With GGA-PBEsol, we obtain for Hf3ZrO8 (hafnium zirconium oxide) (P-42m, #111) (+1% biaxial strain in the (001) plane) a strain energy per atom of 3.745 meV atom⁻¹ and a mean biaxial stress (tension positive) of 5.838 GPa.
With MACE-MPA-0 (machine-learned potential), we obtain for Ru4Pt2NiAl7 (P4mm) (-2.4% uniaxial strain along [110]) a strain energy per atom of 6.405 meV atom⁻¹ and a uniaxial tensile stress (negative in compression) of -6.252 GPa.
Calculations on tetragonal TiBaO3 (-1% biaxial strain in the (110) plane) with BLYP (remark: doubtful: it relaxed to a cell whose proportions differ from the given one's by over 8%) yield a strain energy per atom of 2.080 meV atom⁻¹ and a mean biaxial stress (tension positive) of -2.021 GPa.
With GGA-PBE, we obtain for HfZrNbN3 (hafnium zirconium niobium nitride) (P3m1, #156) (+1.5% biaxial strain in the (0001) plane, other dimensions held) (remark: doubtful) a strain energy per atom of 9.519 meV atom⁻¹.
Calculations on 24R-SiC (-1.2% biaxial strain in the (0001) plane) with GGA-PBE yield a strain energy per atom of 5.676 meV atom⁻¹ and a mean biaxial stress (tension positive) of -7.302 GPa.
With GGA-PBEsol, we obtain for Ge2Si3C3Sn2 (R3m, #160) (+2% biaxial strain in the (0001) plane, other dimensions held) a strain energy per atom of 10.22 meV atom⁻¹ and a mean biaxial stress (tension positive) of 4.751 GPa.
Calculations on Ge2STe (Cm, #8) (-1% biaxial strain in the (100) plane) with GGA-PBE yield a strain energy per atom of 1.351 meV atom⁻¹ and a mean biaxial stress (tension positive) of -0.851 GPa.
With GGA-PBE, we obtain for Al2Ga2NP3 (Pm, #6) (+4.5% shear strain between [010] and [001]) a strain energy per atom of 5.436 meV atom⁻¹ and a shear stress τ of 2.132 GPa.